Formula & Symmetry & Method & Remark & Highest zone-center phonon frequency [cm⁻¹] \\
\hline
Sc4CuSeS2 & P2/m & MACE-MPA-0 (machine-learned potential) & without LO-TO splitting & 299 \\